Calculated properties

- α-Al2O3(0001) hydroxylated to 15.3 bridging OH/nm², reaction O-H* + O-Al(NMe2)2* → (O)2Al(NMe2)* + HNMe2 (later ligand exchange; following O-H* + Al(NMe2)3 → O-Al(NMe2)2* + HNMe2; the grafted Al is bonded to one O and one OH of the surface), in-plane supercell area of 1.37 nm²: r2SCAN+rVV10 (remark: this method missed its lab check on barriers; the path ends above the lowest product, and the step's own rise may be far lower) overall barrier (largest rise from any state to a later one, desorption included) 0.82 eV
- hydroxylated anatase TiO2(001) surface with a terminal OH density of 4.7 nm⁻², reaction O-Ti(OiPr)3* → O-TiH(OiPr)2* + Me2C=O (β-hydride elimination; following O-H* + Ti(OiPr)4 → O-Ti(OiPr)3* + iPrOH; the grafted Ti is bonded to one O and one OH of the surface), A = 1.28 nm² per surface cell: RPBE//r2SCAN+rVV10 (remark: not checked against measurements; the path ends above the lowest product, and the step's own rise may be far lower; the saddle may be that of another motion) overall barrier (largest rise from any state to a later one, desorption included) 2.41 eV
- inward diffusion of B on ferromagnetic Ni (111), B areal density 2.1 nm⁻², from the energetically preferred site in the top 2.15 Å to that 2.15–4.3 Å below the surface: rev-vdW-DF2 (remark: not checked against measurements) overall barrier (without zero-point energy) 1.75 eV, zero-point correction to the barrier -0.04 eV, rate prefactor (300 °C) 1e+13 s⁻¹
- outward O diffusion at ZrSi2(021) (Si-terminated), axes c < a < b, 9.8×10¹⁴ O atoms/cm² adlayer (6 per cell), weakest-bound atom, others on the surface, most stable site 2.58–5.16 Å deep → most stable site ≤ 2.58 Å deep: r2SCAN+rVV10 on rescaled rev-vdW-DF2 geometries (remark: not checked against measurements) overall barrier (without zero-point energy) 1.15 eV
- MgCl2 (10-14), ligand transfer Cl* + Si(CH3)3(NMe2) → NMe2* + SiCl(CH3)3, which hands NMe2 to a top Mg atom (originally bonded to 5 Cl), surface area of 1.56 nm² per cell: ωB97M-V//r2SCAN+rVV10 (remark: r2SCAN+rVV10 missed its lab check on barriers; includes a rearrangement after desorption) overall barrier (largest rise from any state to a later one, desorption included) 2.41 eV
- inward migration of Si at Al-terminated γ-TiAl(110), indices of the four-atom cell, 1.5 Si atoms/nm², from its most stable site on the surface to that up to 2.15 Å deep: r2SCAN+rVV10 on rescaled rev-vdW-DF2 geometries (remark: not checked against measurements; the slab may have a lower magnetic state; metastable, as a structure with a displaced host atom lies lower; a whole plane shifted sideways, so it may depend on the slab's size; a lower route may have been missed; the saddle leads to a state with a displaced host atom) overall barrier (without zero-point energy) 2.13 eV
- hydroxylated monoclinic ZrO2(-111), with 4.5 bridging OH per nm², reaction O-Hf(C5H5)(NMe2)2* + H2O → O-Hf(C5H5)(NMe2)(OH)* + HNMe2 (co-reactant's ligand exchange; following O-H* + HfCp(NMe2)3 → O-Hf(C5H5)(NMe2)2* + HNMe2; the grafted Hf is bonded to two O of the surface), 1.33 nm² cell: ωB97M-V//r2SCAN+rVV10 (remark: r2SCAN+rVV10 missed its lab check on barriers; a higher saddle may lie on the way; the barrier may be largely the molecule's release from another site; the path ends above the lowest product, and the step's own rise may be far lower) overall barrier (largest rise from any state to a later one, desorption included) 1.08 eV
- α-AlF3(01-12) at its fivefold site, ligand transfer F* + AlCl(CH3)2 → Cl* + AlF(CH3)2, which hands Cl to a top Al atom (originally bonded to 5 F; already with 1 Cl in place of as many F), 1.92 nm² cell: ωB97M-V//r2SCAN+rVV10 (remark: r2SCAN+rVV10 missed its lab check on barriers; a lower path may exist; a more strongly bound state lies off this path; other bonds change too; the ligand ends on another atom; the products lie above the transition state; the saddle covers only part of the step; the saddle may be that of another motion) overall barrier (largest rise from any state to a later one, desorption included) 2.08 eV
- out-diffusion of boron at the stepped (211) surface of rhodium, 1.4 B/nm², most stable site at 2.15–4.3 Å depth → most stable site at depth ≤ 2.15 Å: BEEF-vdW on rescaled rev-vdW-DF2 geometries (remark: not checked against measurements) overall barrier (without zero-point energy) 1.77 eV
- a-Si3N4 surface at coverages of 4.3 nm⁻² for NH2 and 4.3 nm⁻² for NH, etch step (*N)SiF3 + HF(g) + HF(g) → *NH + HF(g) + SiF4(g) (HF breaking the last Si-N back bond, with a second HF as the proton's relay; once the site has reacted with 2 HF), Si center with bond distances of 1.57, 1.58 and 1.59 Å to F and 1.68 Å to N before reaction, 1.68 Å bond cleaved, 1.16 nm² simulation cell: HSE06-D3(BJ)//r2SCAN+rVV10 (remark: r2SCAN+rVV10 missed its lab check on barriers; a barrierless path may exist; a better way to the gas may need less; a higher saddle may lie on the way; a proton is already shared or passed in the adsorbed state; its edge-sharing tetrahedra may be unusually reactive; one patch of a glass that a learned potential made; one site of one small amorphous model; the reference surface relaxed to a lower form; the saddle covers only a later part of the step; the surface is metastable, as it has a lower form) overall barrier (largest rise from any state to a later one, desorption included) 1.28 eV
- hydroxylated h-La2O3(0001) with 10.0 OH/nm², reaction OH* + AcOH → OAc* + H2O (surface group's replacement), A = 1.20 nm² per surface cell: RPBE//r2SCAN+rVV10 (remark: not checked against measurements; no saddle was found; the product isn't quite the equation's) overall barrier (largest rise from any state to a later one, desorption included) 0.14 eV
- outward nitrogen transport at the WSi2(112) surface (tetragonal phase, Si termination), 4.8 at./nm² of adsorbed N (4 per simulation cell), weakest-bound atom migrating from the deeper (2.15–4.3 Å) to the shallower (≤ 2.15 Å) subsurface region, most stable site in each, others as surface spectators: rev-vdW-DF2 (remark: not checked against measurements) overall barrier (without zero-point energy) 0.65 eV, zero-point correction to the barrier -0.04 eV, rate prefactor (300 °C) 9.2e+12 s⁻¹
- a-Si2N2O (1.7 NH2 nm⁻², 3.4 OH nm⁻², 3.4 NH nm⁻²), etch step (*O)SiF3 + HCl(g) → *OH + SiClF3(g) (HCl breaking the last Si-O back bond; once the site has reacted with 2 HF; the site also has a dative bond to *NH2), Si site (starting bonds F 1.64, F 1.64, F 1.67, N 1.75, O 1.77 Å) whose 1.77 Å bond is broken, cell area 1.18 nm²: rev-vdW-DF2//r2SCAN+rVV10 (remark: r2SCAN+rVV10 missed its lab check on barriers; a higher saddle may lie on the way; a proton is already shared or passed in the adsorbed state; includes a rearrangement after desorption; its edge-sharing tetrahedra may be unusually reactive; one patch of a glass that a learned potential made; one site of one small amorphous model; other bonds change too; the reference surface relaxed to a lower form; the surface is metastable, as it has a lower form) overall barrier (largest rise from any state to a later one, desorption included) 2.75 eV
- SiO2 (amorphous, OH coverage 4.1 nm⁻²), reaction O-H* + SiH3(NiPr2) → O-SiH2(NiPr2)* + H2 (first ligand exchange), in-plane supercell area of 1.45 nm²: r2SCAN+rVV10 (remark: this method missed its lab check on barriers; includes a rearrangement after desorption; one patch of a glass that a learned potential made) overall barrier (largest rise from any state to a later one, desorption included) 1.65 eV
- fluorinated β-Ga2O3(010), with 11.6 F per nm², ligand transfer F* + SiCl(CH3)3 → Cl* + SiF(CH3)3, which hands Cl to a top Ga atom (originally bonded to 3 F and 2 O), 1.37 nm² cell: HSE06-D3(BJ)//r2SCAN+rVV10 (remark: r2SCAN+rVV10 missed its lab check on barriers; a more strongly bound state lies off this path; the surface is metastable, as it has a lower form) overall barrier (largest rise from any state to a later one, desorption included) 0.84 eV
- inward diffusion of B at the TiN(100) surface, B coverage 1.4 atoms/nm², from the most stable surface site to the most stable subsurface site up to 2.15 Å deep: RPBE on rescaled rev-vdW-DF2 geometries (remark: not checked against measurements; magnetic, but relaxed without spin; the highest saddle may be that of a move along the surface; the saddle leads to a state with a displaced host atom) overall barrier (without zero-point energy) 2.38 eV
- bare amorphous HfO2 surface, etch step *Hf + *OH + HF(g) → *Hf-F + H2O(g) (HF turning OH into H2O; once the site has reacted with 1 HF), surface area of 1.19 nm² per cell: ωB97M-V//r2SCAN+rVV10 (remark: not checked against measurements; a higher saddle may lie on the way; one patch of a glass that a learned potential made) overall barrier (largest rise from any state to a later one, desorption included) 0.40 eV
- Ge(100)-2×1 with the dangling bond of every dimer atom saturated by one H, etch step (*Ge)2(*GeH)Ge• + Br2(g) → (*Ge)2(*GeH)GeBr + Br(g) (the dangling bond taking Br from Br2), simulation cell of 1.28 nm²: RPBE//r2SCAN+rVV10 (remark: r2SCAN+rVV10 missed its lab check on barriers; no saddle was found; other bonds change too; semilocal DFT tends to lower or remove radicals' barriers) overall barrier (largest rise from any state to a later one, desorption included) 0.88 eV
- hydroxylated wurtzite ZnO(0001) with 5.6×10¹⁴ cm⁻² bridging OH groups, reaction OH* + H2S → SH* + H2O (surface group's replacement), A = 1.08 nm² per surface cell: RPBE//r2SCAN+rVV10 (remark: not checked against measurements; a barrierless path may exist; a higher saddle may lie on the way; other bonds change too; the polar slab has an unscreened field; the product isn't quite the equation's; the saddle covers only a later part of the step) overall barrier (largest rise from any state to a later one, desorption included) 0.40 eV
- inward diffusion of F at the Al-terminated NiAl(100) surface, the most weakly bound atom of an adsorbed layer of 10.6 F atoms/nm² (7 per cell), with the others left on the surface, from its most stable site on the surface to that up to 2.15 Å deep: rev-vdW-DF2 (remark: not checked against measurements; metastable, as a structure with a displaced host atom lies lower; a lower minimum on the outer side makes the barrier from there higher; the saddle leads to a state with a displaced host atom) overall barrier (without zero-point energy) 1.90 eV
- inward diffusion of O at the N-terminated ε-TaN(10-11) surface, the most weakly bound atom of an adsorbed layer of 9.5 O atoms/nm² (8 per cell), with the others left on the surface, from its most stable site on the surface to that up to 2.15 Å deep: r2SCAN+rVV10 on rescaled rev-vdW-DF2 geometries (remark: not checked against measurements; the layer reconstructs the surface, and other reconstructions may be lower; metastable, as a structure with a displaced host atom lies lower; the highest saddle may be that of a move along the surface; the saddle leads to a state with a displaced host atom) overall barrier (without zero-point energy) 2.41 eV
- biaxially strained H-covered Si(001)-(2×1), ε = −1.5%, reaction H* + H* → H2(g) (recombinative desorption; both atoms leave one Si atom) with both atoms from the first of two neighbouring top atoms that aren't dimerised (SiH-H and SiH-H), A = 2.29 nm² per surface cell: rev-vdW-DF2//r2SCAN+rVV10 (remark: r2SCAN+rVV10 missed its lab check on barriers; a higher saddle may lie on the way; includes a rearrangement after desorption) overall barrier (largest rise from any state to a later one, desorption included) 1.76 eV
- hydroxylated bixbyite In2O3(111) with 3.4 bridging OH/nm², reaction O-H* + InMe2(dmp) → O-InMe2* + NMe2Pr (first ligand exchange; dmp = 3-dimethylaminopropyl), A = 1.78 nm² per surface cell: HSE06-D3(BJ)//r2SCAN+rVV10 (remark: r2SCAN+rVV10 missed its lab check on barriers; a higher saddle may lie on the way; the path ends above the lowest product, and the step's own rise may be far lower) overall barrier (largest rise from any state to a later one, desorption included) 0.93 eV
- outward diffusion of H at the W(100) surface, 1.2 H atoms/nm², from its most stable site 2.15 to 4.3 Å deep to that up to 2.15 Å deep: r2SCAN+rVV10 on rescaled rev-vdW-DF2 geometries (remark: the same calculation in rev-vdW-DF2 missed its lab check) overall barrier (without zero-point energy) 0.37 eV